We ran rev-vdW-DF2 on the reaction Ir(EtCp)(cod)* → Ir(cod)* + (EtCp)* on Ir(111) precovered with 1.2 (EtCp) per nm² (1.61 nm² cell, cod: 1,5-cyclooctadiene) (remark: this method missed its lab check on clean surfaces' barriers; the barrier may be too high, as the path starts above the reactants' lowest state; the saddle is mainly another motion than the bond's breaking) and found that its intrinsic activation energy of the surface step, from the adsorbed reactant is 1.32 eV. When the reaction Hdmap* → dmap* + H* on Ni/Si-terminated NiSi(010) (axes b < a < c) (Hdmap: 1-dimethylamino-2-propanol, dmap: 1-dimethylamino-2-propoxide) is calculated with rev-vdW-DF2 (remark: this method missed its lab check), the intrinsic activation energy of the surface step, from the adsorbed reactant is 0.07 eV and the ETS relative to the gas-phase reactant is -1.28 eV.